amorphous Al2O3 with 7.2 OH per nm², Cl atom (in a molecule with no bond to the surface; bonded to Si; accepting an H bond from O) of intact adsorbed SiMe3Cl, coverage 0.90 per nm²
functional: r²SCAN ΔSCF on r²SCAN+rVV10 geometries
remark: not checked against measurements; one small patch, and a learned potential made the glass; the surface is metastable, as it has a lower form; at best metastable, as a reacted form is lower
Cl 2p3/2 XPS chemical shift from Cl bound to Si in gas-phase chlorotrimethylsilane (TMSCl): -0.58 eV
initial-state part of the Cl 2p3/2 shift (relative to Cl bonded to Si in gaseous SiMe3Cl): 0.36 eV
final-state (screening) part of the Cl 2p3/2 shift (relative to Cl bonded to Si in gaseous SiMe3Cl): -0.94 eV

clean (110) surface of NiAl, Cl atom (bonded to Ni and 2 Al of the surface) of reacted PCl3 (split into P (on Al and Ni) and 3 × Cl (on Al and Ni)), adsorbed at an areal density of 1.08/nm²
functional: PBEsol ΔSCF on r²SCAN+rVV10 geometries
remark: not checked against measurements; other products may be lower
Cl 2p3/2 XPS chemical shift referenced to Cl bonded to P in the free PCl3 molecule after addition of the adsorbate-free surface's work function: -2.68 eV

bare Si(100), with buckled dimers (p(2×2)), Cl atom (bonded to P; one of 3 alike) of intact adsorbed PCl3, coverage 0.85 per nm²
functional: r²SCAN ΔSCF on r²SCAN+rVV10 geometries
remark: not checked against measurements; at best metastable, as a reacted form is lower; less sure, as electrons probably drifted into a level that the hole pulls down
Cl 2p3/2 core-level shift with respect to P-bound Cl in gaseous PCl3: -1.17 eV
Cl 2p3/2 final-state shift (screening part only) vs. P-bonded Cl in PCl3(g): -2.33 eV

amorphous SiO2 surface at a coverage of 4.1 Si-CH3 groups per nm², Cl atom (in Cl3Si; bonded to Si; one of 3 alike) of reacted SiCl4 (split into Cl3Si (on O) and Cl (on Si)), adsorbed at an areal density of 0.69/nm²
functional: r²SCAN ΔSCF on r²SCAN+rVV10 geometries
remark: not checked against measurements; one small patch, and a learned potential made the glass; other products may be lower
Cl 2p3/2 core-level shift with respect to Si-bound Cl in gaseous SiCl4: -1.36 eV
Cl 2p3/2 XPS shift due to initial-state effects, relative to Si-bound Cl in SiCl4 vapor: -0.52 eV
Cl 2p3/2 final-state shift (screening part only) vs. Si-bonded Cl in SiCl4(g): -0.84 eV

clean wz-ZnO(10-10) surface, Cl atom (bonded to 2 Zn of the surface) of the adsorbed product of the step HfCl4 → HfCl3* + Cl*, adsorbed at an areal density of 0.75/nm²
functional: HSE06 ΔSCF on r²SCAN+rVV10 geometries
remark: not checked against measurements; the product may have lower forms
Cl 2p3/2 core-level shift with respect to Hf-bound Cl in gaseous HfCl4: -2.65 eV

β-Si3N4(10-10) with 4.5 NH2 and 4.5 NH per nm², Cl atom (no bond to the surface; accepting 3 H bonds from N) of reacted HCl (split into Cl (with no bond to the surface) and H (on N)), coverage 0.76 per nm²
functional: HSE06 ΔSCF on r²SCAN+rVV10 geometries
remark: not checked against measurements; other products may be lower
Cl 2p3/2 core-level shift with respect to H-bound Cl in gaseous HCl: -6.07 eV

bare Ru(0001), Cl atom (bonded to 3 Ru of the surface) of reacted SiCl4 (split into Cl3Si (on Ru) and Cl (on Ru)), coverage 0.99 per nm²
functional: RPBE ΔSCF on r²SCAN+rVV10 geometries
remark: not checked against measurements; other products may be lower
Cl 2p3/2 XPS chemical shift referenced to Cl bonded to Si in the free SiCl4 molecule after addition of the adsorbate-free surface's work function: -2.86 eV

clean (111) surface of rhodium, Cl atom (bonded to 3 Rh of the surface) of the adsorbed product of the step AlCl3 → AlCl2* + Cl*, adsorbed at an areal density of 1.01/nm²
functional: r²SCAN ΔSCF on r²SCAN+rVV10 geometries
remark: not checked against measurements; the product may have lower forms
Cl 2p3/2 XPS chemical shift referenced to Cl bonded to Al in the free AlCl3 molecule after addition of the adsorbate-free surface's work function: -2.73 eV
initial-state term of ΔE_B(Cl 2p3/2) relative to Cl attached to Al in AlCl3 gas, after adding the work function Φ of the adsorbate-free surface: 0.98 eV
Cl 2p3/2 final-state shift (screening part only) vs. Al-bonded Cl in AlCl3(g), after adding the adsorbate-free surface work function: -3.71 eV